Computed values

Q: What does r²SCAN+rVV10 with HSE06 band edges give for a B dopant on a Ge site in inverse perovskite Sr₃GeO (No. 62)?
A: The number of unpaired electrons in the 0 charge state is 1 and the number of unpaired electrons in the -1 charge state is 0.00.

Q: What does r²SCAN with HSE06 band edges give for a missing Sc atom in Sc₆MoO₁₂ (No. 148)?
A: The number of unpaired electrons in the +3 charge state is 0.00, the number of unpaired electrons in the +2 charge state is 1, the number of unpaired electrons in the +1 charge state is 0.00, the number of unpaired electrons in the 0 charge state is 1, the number of unpaired electrons in the -1 charge state is 0.00 and the number of unpaired electrons in the -3 charge state is 0.00.

Q: What does r²SCAN with HSE06 band edges give for an O dopant on a Sb site in PtSiSb (No. 61)?
A: The number of unpaired electrons in the 0 charge state is 1 and the number of unpaired electrons in the -1 charge state is 0.00.

Q: What does r²SCAN+rVV10 with HSE06 band edges give for As on the Se site in Ag₃AsSe₄ (No. 31) (on the 2a site, fractional coordinates 0, 0.81, 0.05) (remark: further charges may be stable)?
A: The number of unpaired electrons in the 0 charge state is 1 and the number of unpaired electrons in the -1 charge state is 0.00.

Task: estimate the r²SCAN with HSE06 band edges result for a Mo interstitial defect in c-Si.
Answer: number of unpaired electrons in the +1 charge state 1 and number of unpaired electrons in the 0 charge state 0.00

Q: What does r²SCAN with HSE06 band edges give for a native As interstitial in HfAs₂O₇ (No. 14) (remark: further charges may be stable)?
A: The number of unpaired electrons in the +3 charge state is 0.00, the number of unpaired electrons in the +2 charge state is 1, the number of unpaired electrons in the +1 charge state is 0.00, the number of unpaired electrons in the -1 charge state is 0.00, the number of unpaired electrons in the -2 charge state is 1 and the number of unpaired electrons in the -3 charge state is 0.00.

Task: estimate the r²SCAN with HSE06 band edges result for Cu on the Sb site in AgCu₂SbS₄ (No. 121) (remark: further charges may be stable).
Answer: number of unpaired electrons in the 0 charge state 2 and number of unpaired electrons in the -1 charge state 1

Task: estimate the r²SCAN with HSE06 band edges result for a N dopant on a S site in Mg₆SeS₅ (No. 12) (4g site at (0, 0.33, 0)).
Answer: number of unpaired electrons in the +1 charge state 0.00, number of unpaired electrons in the 0 charge state 1 and number of unpaired electrons in the -1 charge state 0.00

Q: What does r²SCAN with HSE06 band edges give for Cl on O's site in LuYO2(O2) (Cm) (site 2a at 0.59 0 0.78)?
A: The number of unpaired electrons in the +1 charge state is 0.00, the number of unpaired electrons in the 0 charge state is 1 and the number of unpaired electrons in the -1 charge state is 0.00.

Task: estimate the r²SCAN with HSE06 band edges result for a N dopant on an O site in La₂Si₂O₇ (No. 12) (2c lattice site at (0, 0, 0.5) in reduced coordinates).
Answer: number of unpaired electrons in the +1 charge state 2, number of unpaired electrons in the 0 charge state 1 and number of unpaired electrons in the -1 charge state 0.00

Q: What does r²SCAN+rVV10 with HSE06 band edges give for an O dopant on an As site in chalcopyrite CdGeAs₂?
A: The number of unpaired electrons in the +1 charge state is 0.00, the number of unpaired electrons in the 0 charge state is 1 and the number of unpaired electrons in the -1 charge state is 0.00.

Task: estimate the r²SCAN with HSE06 band edges result for a La dopant on a Ba site in BaTi₂F₁₀ (No. 15) (remark: further charges may be stable; Its formation energy is below zero at every Fermi level, so either the crystal takes up this defect in bulk, or a competing phase that would limit it isn't listed).
Answer: number of unpaired electrons in the +1 charge state 0.00 and number of unpaired electrons in the 0 charge state 1